[r2SCAN] Y2NiCu3Al4 (space group P-4m2): Im ε_inter at ħω = 3 eV = 8.7, Im ε_inter at ħω = 5 eV = 7.9
[r2SCAN+U] PrCu3Ru4O12 (space group Im-3): Im ε_inter at ħω = 0.5 eV = 28, Im ε_inter at ħω = 0.75 eV = 11, Im ε_inter at ħω = 1 eV = 6.1, Im ε_inter at ħω = 1.25 eV = 3.4, Im ε_inter at ħω = 1.5 eV = 4.5, Im ε_inter at ħω = 2 eV = 2.6
[r2SCAN+rVV10] monoclinic CaBiAuSe₃ (space group P2₁/m): Im ε_inter at ħω = 3 eV = 17, Im ε_inter at ħω = 5 eV = 8.2
[r2SCAN] rhombohedral Ba₂Pd₂Au₁₅ (space group R3̄m): Im ε_inter at ħω = 3 eV = 9.7, Im ε_inter at ħω = 5 eV = 4.6
[r2SCAN] rhombohedral BaMg₂Ag (space group R3m): Im ε_inter at ħω = 0.5 eV = 78, Im ε_inter at ħω = 0.75 eV = 35, Im ε_inter at ħω = 1 eV = 21, Im ε_inter at ħω = 1.25 eV = 21, Im ε_inter at ħω = 1.5 eV = 13, Im ε_inter at ħω = 2 eV = 4.7
[r2SCAN] monoclinic WMo₄Al (space group C2/m): Im ε_inter at ħω = 3 eV = 25, Im ε_inter at ħω = 5 eV = 18
[r2SCAN] cubic SrAg₄Bi (space group F4̄3m): Im ε_inter at ħω = 3 eV = 13, Im ε_inter at ħω = 5 eV = 3.6
[r2SCAN] monoclinic Pd₈Ga₂As (space group C2/m): Im ε_inter at ħω = 0.5 eV = 90, Im ε_inter at ħω = 0.75 eV = 50, Im ε_inter at ħω = 1 eV = 31, Im ε_inter at ħω = 1.25 eV = 26, Im ε_inter at ħω = 1.5 eV = 23, Im ε_inter at ħω = 2 eV = 18
[r2SCAN] tetragonal LaScMg₂ (space group P4/mmm): Im ε_inter at ħω = 0.5 eV = 55, Im ε_inter at ħω = 0.75 eV = 44, Im ε_inter at ħω = 1 eV = 39, Im ε_inter at ħω = 1.25 eV = 27, Im ε_inter at ħω = 1.5 eV = 24, Im ε_inter at ħω = 2 eV = 18
[r2SCAN+rVV10] tetragonal BaIn₃Bi (space group I4mm): Im ε_inter at ħω = 3 eV = 16, Im ε_inter at ħω = 5 eV = 3.8
[r2SCAN] monoclinic Ba₂Zn₃In₂ (space group C2/m): Im ε_inter at ħω = 3 eV = 11, Im ε_inter at ħω = 5 eV = 4.6
[r2SCAN] rhombohedral Y₂Rh₃Ge (space group R3̄m): Im ε_inter at ħω = 0.5 eV = 40, Im ε_inter at ħω = 0.75 eV = 44, Im ε_inter at ħω = 1 eV = 35, Im ε_inter at ħω = 1.25 eV = 34, Im ε_inter at ħω = 1.5 eV = 31, Im ε_inter at ħω = 2 eV = 24
[r2SCAN] MgTa4Se8 (space group P63/mmc): Im ε_inter at ħω = 0.5 eV = 11, Im ε_inter at ħω = 0.75 eV = 12, Im ε_inter at ħω = 1 eV = 2.2, Im ε_inter at ħω = 1.25 eV = 0.70, Im ε_inter at ħω = 1.5 eV = 0.75, Im ε_inter at ħω = 2 eV = 4.4
[r2SCAN] tetragonal ScHf₂Zr₄Ti (space group P4/mmm): Im ε_inter at ħω = 3 eV = 13, Im ε_inter at ħω = 5 eV = 7.1
[r2SCAN] MgPd3 (space group P63/mmc): Im ε_inter at ħω = 0.5 eV = 62, Im ε_inter at ħω = 0.75 eV = 41, Im ε_inter at ħω = 1 eV = 34, Im ε_inter at ħω = 1.25 eV = 26, Im ε_inter at ħω = 1.5 eV = 20, Im ε_inter at ħω = 2 eV = 18
[r2SCAN] hexagonal CaCu₆Sb₄ (space group P6̄): Im ε_inter at ħω = 3 eV = 17, Im ε_inter at ħω = 5 eV = 7.3